Crystal  Case  Functional  Remark  Standard ΔG at 25 °C [kJ mol⁻¹]
the aqueous conversion of [SiF3(OH)(H2O)] (trigonal bipyramidal, singlet) to [SiF3(OH)(H2O)2] (octahedral, singlet)  balanced by liquid water  r2SCAN-D4/SMD//B3LYP-D4 with no outer waters  not checked against measurements  20.7